Relaxed structures from a DFT study of AsH3 adsorbed on fluorinated monoclinic HfO2(001), with 7.6 bridging F per nm²

They can include metastable forms and reference structures, such as a clean host or a free molecule. Learned potentials proposed many of the starting structures, and made any amorphous part.

A slab (AsF16H3Hf32O56), relaxed in r2SCAN+rVV10 with the first 28 atoms held:
108
Lattice="10.179 0 0 0 10.3684 0 0 0 27" pbc="T T F"
F 4.031 1.17 5
F 9.121 1.17 5
F 4.032 6.354 5
F 9.121 6.354 5
O 4.256 3.743 5.235
O 9.346 3.743 5.235
O 4.256 8.927 5.235
O 9.346 8.927 5.235
F 1.398 0.967 5.609
F 6.487 0.967 5.609
F 1.398 6.151 5.609
F 6.488 6.151 5.609
Hf 3.034 4.912 6.149
Hf 8.123 4.912 6.149
Hf 3.034 10.096 6.149
Hf 8.123 10.096 6.149
Hf 0.001 2.387 6.374
Hf 5.09 2.387 6.374
Hf 0.001 7.572 6.374
Hf 5.09 7.572 6.374
O 1.676 3.53 6.748
O 6.765 3.53 6.748
O 1.676 8.714 6.748
O 6.765 8.714 6.748
O 3.606 1.24 7.465
O 8.695 1.24 7.466
O 3.606 6.424 7.466
O 8.695 6.424 7.465
O 4.037 3.888 7.769
O 9.127 3.889 7.769
O 4.035 9.073 7.774
O 9.128 9.073 7.771
O 0.854 1.596 8.265
O 5.941 1.597 8.264
O 0.852 6.783 8.263
O 5.943 6.781 8.261
Hf 2.461 2.775 8.666
Hf 7.55 2.773 8.663
Hf 2.456 7.961 8.67
Hf 7.55 7.957 8.664
Hf 4.707 0.227 9.114
Hf 9.804 0.223 9.118
Hf 4.706 5.411 9.111
Hf 9.795 5.411 9.111
O 1.268 4.218 9.449
O 6.356 4.214 9.45
O 6.362 9.405 9.445
O 1.274 9.402 9.464
O 3.139 1.325 10.059
O 8.232 1.324 10.056
O 3.138 6.512 10.056
O 8.229 6.509 10.053
O 3.614 3.845 10.343
O 8.701 3.847 10.341
O 8.711 9.029 10.346
O 3.619 9.035 10.36
O 0.399 6.141 10.949
O 5.482 6.136 10.947
O 0.397 0.948 10.962
O 5.485 0.949 10.955
Hf 2.053 4.947 11.284
Hf 7.136 4.945 11.282
Hf 2.065 10.137 11.313
Hf 7.139 10.123 11.284
Hf 4.287 2.393 11.739
Hf 9.375 2.397 11.729
Hf 4.294 7.587 11.74
Hf 9.397 7.589 11.735
O 0.809 3.571 12.118
O 5.905 3.567 12.13
O 0.838 8.747 12.137
O 5.933 8.721 12.107
O 7.785 1.282 12.64
O 2.71 6.475 12.642
O 7.816 6.464 12.634
O 2.707 1.301 12.652
O 3.151 3.942 12.919
O 8.244 3.932 12.922
O 8.258 9.119 12.927
O 3.177 9.134 12.966
O 5.084 6.806 13.645
O 5.05 1.668 13.657
O 10.121 1.676 13.656
O 10.163 6.845 13.666
Hf 1.645 2.779 14
Hf 6.749 2.775 14.005
Hf 6.769 7.935 13.999
Hf 1.678 7.967 14.028
Hf 8.793 0.266 14.26
Hf 3.716 5.444 14.254
Hf 8.814 5.446 14.254
Hf 3.717 0.291 14.354
F 5.373 9.32 14.708
F 0.289 4.231 14.777
F 5.372 4.212 14.78
F 0.277 9.414 14.765
O 2.36 1.404 15.178
O 7.547 1.415 15.188
O 2.499 6.606 15.186
O 7.59 6.599 15.185
F 2.756 3.964 15.39
F 7.829 3.978 15.389
F 2.723 9.164 15.442
F 7.817 9.17 15.396
As 4.873 0.992 16.97
H 5.328 2.406 17.199
H 6.037 0.315 17.633
H 3.913 0.939 18.126

A slab (AsF16H3Hf32O56), relaxed in r2SCAN+rVV10 with the first 28 atoms held:
108
Lattice="10.179 0 0 0 10.3684 0 0 0 27" pbc="T T F"
F 4.031 1.17 5
F 9.121 1.17 5
F 4.032 6.354 5
F 9.121 6.354 5
O 4.256 3.743 5.235
O 9.346 3.743 5.235
O 4.256 8.927 5.235
O 9.346 8.927 5.235
F 1.398 0.967 5.609
F 6.487 0.967 5.609
F 1.398 6.151 5.609
F 6.488 6.151 5.609
Hf 3.034 4.912 6.149
Hf 8.123 4.912 6.149
Hf 3.034 10.096 6.149
Hf 8.123 10.096 6.149
Hf 0.001 2.387 6.374
Hf 5.09 2.387 6.374
Hf 0.001 7.572 6.374
Hf 5.09 7.572 6.374
O 1.676 3.53 6.748
O 6.765 3.53 6.748
O 1.676 8.714 6.748
O 6.765 8.714 6.748
O 3.606 1.24 7.465
O 8.695 1.24 7.466
O 3.606 6.424 7.466
O 8.695 6.424 7.465
O 4.039 3.889 7.771
O 9.124 3.889 7.774
O 4.037 9.073 7.769
O 9.126 9.073 7.769
O 0.854 1.596 8.261
O 5.942 1.599 8.263
O 0.852 6.782 8.264
O 5.943 6.781 8.265
Hf 2.461 2.773 8.664
Hf 7.546 2.777 8.669
Hf 2.46 7.957 8.663
Hf 7.55 7.959 8.666
Hf 4.706 0.227 9.111
Hf 9.795 0.227 9.111
Hf 4.715 5.408 9.118
Hf 9.796 5.411 9.114
O 1.272 4.22 9.446
O 1.266 9.399 9.45
O 6.358 9.402 9.449
O 6.364 4.217 9.464
O 3.14 1.325 10.053
O 8.227 1.328 10.056
O 3.143 6.509 10.056
O 8.229 6.509 10.059
O 3.621 3.845 10.347
O 3.612 9.031 10.341
O 8.704 9.03 10.343
O 8.709 3.851 10.36
O 0.393 0.953 10.947
O 5.488 0.957 10.949
O 0.396 6.133 10.954
O 5.486 6.133 10.962
Hf 2.05 4.939 11.284
Hf 7.154 4.953 11.313
Hf 2.046 10.129 11.282
Hf 7.142 10.132 11.284
Hf 4.307 2.405 11.735
Hf 9.383 2.403 11.74
Hf 4.286 7.582 11.728
Hf 9.376 7.577 11.738
O 0.843 3.538 12.108
O 5.927 3.563 12.138
O 0.815 8.752 12.129
O 5.898 8.755 12.118
O 2.727 1.28 12.634
O 7.8 1.291 12.642
O 2.696 6.466 12.64
O 7.796 6.485 12.653
O 3.168 3.935 12.927
O 3.155 9.116 12.922
O 8.24 9.127 12.919
O 8.267 3.95 12.966
O 10.174 1.622 13.644
O 5.074 1.661 13.666
O 5.032 6.86 13.656
O 10.14 6.851 13.656
Hf 1.679 2.752 14
Hf 6.767 2.783 14.028
Hf 1.66 7.96 14.004
Hf 6.734 7.964 14
Hf 3.724 0.262 14.254
Hf 8.806 0.26 14.254
Hf 3.704 5.45 14.26
Hf 8.806 5.476 14.355
F 0.283 4.136 14.709
F 5.365 4.229 14.766
F 0.281 9.394 14.78
F 5.377 9.415 14.778
O 2.5 1.416 15.185
O 7.589 1.423 15.186
O 2.457 6.6 15.187
O 7.451 6.59 15.179
F 2.726 3.987 15.397
F 7.811 3.98 15.441
F 7.844 9.15 15.39
F 2.737 9.163 15.389
As 9.964 6.192 16.965
H 0.228 7.613 17.18
H 0.958 5.534 17.63
H 9.009 6.142 18.126

A slab (AsF16H3Hf32O56), relaxed in r2SCAN+rVV10 with the first 28 atoms held:
108
Lattice="10.179 0 0 0 10.3684 0 0 0 27" pbc="T T F"
F 4.031 1.17 5
F 9.121 1.17 5
F 4.032 6.354 5
F 9.121 6.354 5
O 4.256 3.743 5.235
O 9.346 3.743 5.235
O 4.256 8.927 5.235
O 9.346 8.927 5.235
F 1.398 0.967 5.609
F 6.487 0.967 5.609
F 1.398 6.151 5.609
F 6.488 6.151 5.609
Hf 3.034 4.912 6.149
Hf 8.123 4.912 6.149
Hf 3.034 10.096 6.149
Hf 8.123 10.096 6.149
Hf 0.001 2.387 6.374
Hf 5.09 2.387 6.374
Hf 0.001 7.572 6.374
Hf 5.09 7.572 6.374
O 1.676 3.53 6.748
O 6.765 3.53 6.748
O 1.676 8.714 6.748
O 6.765 8.714 6.748
O 3.606 1.24 7.465
O 8.695 1.24 7.466
O 3.606 6.424 7.466
O 8.695 6.424 7.465
O 4.036 3.888 7.772
O 9.128 3.889 7.771
O 4.037 9.073 7.77
O 9.125 9.073 7.772
O 0.853 1.596 8.263
O 5.943 1.596 8.264
O 0.854 6.78 8.262
O 5.943 6.781 8.261
Hf 2.458 2.775 8.666
Hf 7.551 2.773 8.665
Hf 2.46 7.958 8.665
Hf 7.548 7.958 8.665
Hf 4.708 0.226 9.113
Hf 9.795 0.228 9.115
Hf 4.708 5.41 9.112
Hf 9.799 5.411 9.114
O 6.361 4.217 9.448
O 1.27 4.217 9.457
O 1.267 9.399 9.453
O 6.357 9.398 9.455
O 3.141 1.327 10.054
O 8.229 1.326 10.057
O 3.14 6.509 10.056
O 8.231 6.511 10.056
O 8.71 3.847 10.345
O 3.616 9.031 10.344
O 3.617 3.85 10.351
O 8.704 9.033 10.352
O 5.489 6.136 10.947
O 5.483 0.949 10.957
O 0.4 0.957 10.95
O 0.397 6.14 10.955
Hf 7.144 4.944 11.285
Hf 2.054 4.95 11.296
Hf 2.052 10.13 11.285
Hf 7.136 10.123 11.295
Hf 4.297 2.406 11.735
Hf 9.387 2.4 11.736
Hf 4.299 7.582 11.734
Hf 9.379 7.585 11.739
O 0.825 3.567 12.134
O 5.922 3.558 12.118
O 5.916 8.74 12.133
O 0.816 8.757 12.129
O 2.709 1.293 12.638
O 7.806 1.278 12.641
O 2.714 6.476 12.646
O 7.801 6.462 12.643
O 3.165 3.947 12.942
O 8.256 3.927 12.925
O 3.159 9.125 12.923
O 8.243 9.109 12.945
O 5.068 6.835 13.644
O 5.063 1.67 13.657
O 10.157 1.658 13.666
O 10.16 6.843 13.653
Hf 1.669 2.779 14.022
Hf 6.761 2.772 14.012
Hf 1.663 7.968 14.011
Hf 6.744 7.955 14.048
Hf 3.712 0.277 14.251
Hf 8.804 0.264 14.266
Hf 8.819 5.445 14.251
Hf 3.716 5.462 14.289
F 5.38 4.208 14.742
F 5.394 9.465 14.726
F 0.287 4.221 14.776
F 0.287 9.408 14.777
O 2.488 1.433 15.187
O 7.581 1.431 15.186
O 2.453 6.615 15.185
O 7.618 6.615 15.19
F 2.735 3.994 15.411
F 7.821 3.998 15.392
F 2.755 9.175 15.394
F 7.824 9.181 15.417
H 4.597 5.554 16.814
As 5.079 6.986 17.047
H 3.968 7.222 18.044
H 6.082 6.498 18.066
